Al5N4P (space group I-4m2) / PBEsol / frequency of the lowest Γ-point optical mode (negative values denote imaginary frequencies): 128.2 cm^-1
InSnSb (space group #156) / HSE06 / frequency of the lowest Γ-point optical mode (negative values denote imaginary frequencies): 71.60 cm^-1
Tl₂Ga₂Se₃Te (space group #160) / r2SCAN+D3(BJ) / frequency of the lowest Γ-point optical mode (negative values denote imaginary frequencies): 16.73 cm^-1
TiTaWRu (space group #99) / PBEsol / frequency of the lowest Γ-point optical mode (negative values denote imaginary frequencies): 124.9 cm^-1 / basal-plane resistivity due to electron-phonon scattering at 300 K: 9.098 μΩ·cm / c-axis resistivity due to electron-phonon scattering at 300 K: 12.54 μΩ·cm / λ: 0.350 / electron MFP at 300 K: 11.24 nm
Ca3Nb2O8 (space group C2/m) / r2SCAN+D3(BJ)-ATM / frequency of the lowest Γ-point optical mode (negative values denote imaginary frequencies): 38.65 cm^-1 / direction-averaged optical dielectric constant: 3.485 / directionally averaged long-wavelength refractive index: 1.867
LuTiNO₂ (space group #24), with the lattice vectors of LaTiNO₂ / r2SCAN+D3(BJ) / frequency of the lowest Γ-point optical mode (negative values denote imaginary frequencies): -109.3 cm^-1 / direction-averaged optical dielectric constant: 7.223 / directionally averaged long-wavelength refractive index: 2.688
RbLi2VO4 (space group I-42m) / r2SCAN / frequency of the lowest Γ-point optical mode (negative values denote imaginary frequencies): 100.1 cm^-1 / direction-averaged optical dielectric constant: 3.047 / directionally averaged long-wavelength refractive index: 1.746 / optical anisotropy Δn (ne − no): 0.039
MgHg₄SeTe₄ (space group #160) / GAM / frequency of the lowest Γ-point optical mode (negative values denote imaginary frequencies): 16.07 cm^-1